Crystal & Space group & Case & Method & Remark & Result & experiment \\
\hline
Ta15Ru & Pm-3m & - & r²SCAN & - & density of states N(E) averaged over approximately EF ± 0.4 eV 1.133 states/eV per atom & - \\
Cs4AuBr3 & Cmmm & neutral V_{Br} (site 2 of 2), periodic cell with 32 atoms & GGA-PBEsol & - & net spin magnetisation per cell 1 μB; max. atomic spin moment ms 0.020 μB & - \\
V3WRu2 & Cmmm & - & GGA-PBEsol & - & computed band gap 0.00 eV & - \\
rutile MgF2 & - & (110) facet, 13.1 Å thick film & HISS & - & computed Eg^dir 9.476 eV & bulk MgF2 (P42/mnm): band gap = 12.0 eV \\
Zr3CoNi2Al3 & - & (10-10) film, about 12 Å thick (on the ordered crystal's own axes) & LDA & - & work function 3.96 eV & - \\
Ga4AsP2Bi & P-42m & - & SG4 & - & Hill shear modulus 36.20 GPa; aggregate Young's modulus Y (VRH) 91.82 GPa; Γ-point frequency of the computational cell's topmost phonon branch 320.9 cm⁻¹; ΔH_mix relative to Ga4As3Bi (P-43m) and Ga4P3Bi (P-43m) 2.778 meV/atom; Poisson's ratio (Voigt–Reuss–Hill average) 0.268; aggregate compressional wave velocity VP 4.517 km/s & - \\
Co7Ge2Si2 & P3m1 & - & HSE & - & density of states N(E) averaged over approximately EF ± 0.4 eV 0.263 states/eV per atom; spin polarisation in the vicinity of the Fermi level -28.79 %; max. atomic spin moment ms 1.972 μB & - \\
PdSeO3 & - & P substituting for O (3-fold site) in a sheet, 1 in 18 & MACE-MPA-0 (machine-learned potential) & doubtful: it relaxed to a cell whose proportions differ from the given one's by over 8% & substitutional energy 0.94 eV & - \\
PbFCl-type GdOCl & - & (100) facet, 3.9 Å thick film & r²SCAN & - & electron affinity (EA) 2.69 eV & - \\
MgY2S4 & Cmc21 & neutral S_{i}, 42-atom cell, μi = μi(pure element) & r²SCAN & - & energy of formation 1.54 eV & - \\
Cd5HgSe6 & P31m & Zn substituting for Cd (site 2 of 2), 1 in 15 & GGA-PBEsol & - & unit cell dimension a 7.438 Å; c-axis length 7.019 Å; average bond length at the dopant site (4 nearest neighbors) 2.470 Å; ΔV_atom/V_atom -1.257 % & - \\
Nb2Ti3C5 & C2/m & neutral H_{i}, 30-atom cell, μi = μi(pure element) & PET-MAD-S 1.6 (machine-learned potential) & - & energy of formation 0.97 eV & - \\
InSbSe3 & - & Ti substituting for In in a sheet, 1 in 4 & LDA & doubtful & net spin magnetisation per cell 0.333 μB; max. atomic spin moment ms 0.183 μB & - \\
UPdGa & P-62m & Zn substituting for Pd (next to 6 Ga and 3 U), 11.1% Zn & GGA-PBEsol & - & unit cell dimension a 6.800 Å; c-axis length 4.165 Å; average bond length at the dopant site (9 nearest neighbors) 2.748 Å; ΔV_atom/V_atom 0.436 % & - \\
ordered SnSe0.25Te0.75 & P2/c & neutral V_{Te} (site 3 of 3), 32-atom cell, μi = μi(pure element) & PET-OMAD-S (machine-learned potential) & - & energy of formation 1.80 eV & - \\
Ga5AlPSb5 & P1 & Sn_{Sb} (site 5 of 5), 1-in-10 replacement & r²SCAN & - & unit cell dimension a 4.248 Å; b 7.391 Å; c-axis length 11.31 Å; average bond length at the dopant site (4 nearest neighbors) 2.604 Å; ΔV_atom/V_atom -0.126 % & - \\